First-principles data

When D024 TiPd3 (space group P6_3/mmc) (r2SCAN-relaxed structure) is calculated with HSE, the ballistic-limit conductance per cross-sectional area, current crossing the (0001) plane is 0.260 ×10¹⁵ S/m², the ballistic-limit conductance per cross-sectional area, current crossing the (10-10) plane is 0.167 ×10¹⁵ S/m², the ballistic-limit conductance per cross-sectional area, current crossing the (11-20) plane is 0.171 ×10¹⁵ S/m² and the ballistic-limit conductance per cross-sectional area, current crossing the (10-11) plane is 0.190 ×10¹⁵ S/m².
When a vanadium-on-Ga substitution in rhombohedral indium gallium zinc oxide (ZnInGaO4) (space group R3m) (ordered structure, +2 charge state, defect concentration 1×10²⁰ cm⁻³, electron-phonon scattering neglected) is calculated with PBEsol (partly with r²SCAN force constants) + T-matrix and Boltzmann transport (remark: the same calculation in r2SCAN missed its lab check on dopants that give free carriers; the defect's scattering is probably a little low; the real, disordered material conducts heat much less well), the mean defect-induced phonon scattering rate at 0.5 THz is 0.013 ns⁻¹, the mean defect-induced phonon scattering rate at 1 THz is 0.17 ns⁻¹, the mean defect-induced phonon scattering rate at 1.5 THz is 0.75 ns⁻¹, the mean defect-induced phonon scattering rate at 2 THz is 2.7 ns⁻¹, the mean defect-induced phonon scattering rate at 3 THz is 26 ns⁻¹ and the mean defect-induced phonon scattering rate at 4 THz is 47 ns⁻¹.
When an O atom (bonded to 2 In, 1 Ga and 1 Zn; 3.82 Å from the defect) at an O vacancy holding two H (charge 0; as two H on metals; the missing O was bonded to 2 In and 2 Zn; nearest metals Zn at 2.0 Å, In at 2.1 Å, In at 2.2 Å, Zn at 2.5 Å and Zn at 3.4 Å) in amorphous InGaZnO_x (In/Ga/Zn molar ratio 2/1/1) is calculated with r²SCAN (remark: such values missed their lab check; a learned potential made the glass), the C_Q (e²qQ/h) of ¹⁷O is 1.83 MHz and the asymmetry ηQ of the quadrupole coupling tensor is 0.41.
We ran RPBE//rev-vdW-DF2 on MoH2Cp2 adsorbed on Mo(321) (remark: the same calculation in rev-vdW-DF2 missed its lab check on binding energies) and found that its adsorption Gibbs free energy ΔG_ads(T, p) at T = 200 °C and p = 10 Pa, harmonic approximation is -1.03 eV, its adsorption Gibbs free energy ΔG_ads(T, p) at T = 300 °C and p = 10 Pa, harmonic approximation is -0.75 eV and its adsorption Gibbs free energy ΔG_ads(T, p) at T = 400 °C and p = 10 Pa, harmonic approximation is -0.48 eV.
When Co(iPr-dad)2 adsorbed on Si-terminated CoSi2(111) precovered with 4.0 I per nm² (1.49 nm² cell, iPr-dad: 1,4-diisopropyl-1,4-diazabutadiene) is calculated with optB88-vdW//rev-vdW-DF2 (remark: the same calculation in rev-vdW-DF2 missed its lab check on clean surfaces), the chemisorption or physisorption energy (negative if bound) is -1.67 eV and the ΔE_ads relative to the clean surface (positive = weaker adsorption) is 0.04 eV.
We ran RPBE//rev-vdW-DF2 on Ta(CH3O)2N adsorbed on the nitrogen-terminated (10-11) face of epsilon-phase TaN (remark: the same calculation in rev-vdW-DF2 missed its lab check) and found that its formation energy relative to Ta(s), CH4(g), H2O(g), NH3(g) and H2(g) is -1.23 eV.
When the reaction Si-H + CH3OH → Si-OCH3 + H2 of one molecule with one Si-H bond in hydrogenated amorphous silicon nitride (SiN:H) with 20% H (modelled as Si44N62H26) (lowest found in a search over such bonds) is calculated with r²SCAN on r²SCAN+rVV10 geometries (remark: the same calculation in r2SCAN+rVV10 missed its lab check on reaction energies; the glass is a bond-switching model), the reaction energy ΔE (from the isolated molecule and bare glass, byproduct released as gas, negative if favorable) is -1.24 eV.
When Ti3Pd5 (space group P4/mmm) (r2SCAN structure) is calculated with LAK (remark: the lattice has imaginary phonons at 295 K in one or more functionals), the ρλ along the a axis at constant λ is 11.4 ×10⁻¹⁶ Ω m², the ρ₀λ product along c (constant mean free path approximation) is 32.3 ×10⁻¹⁶ Ω m² and the product of bulk resistivity and electron mean free path ρ0λ (constant λ, conductivity averaged over directions) is 14.5 ×10⁻¹⁶ Ω m².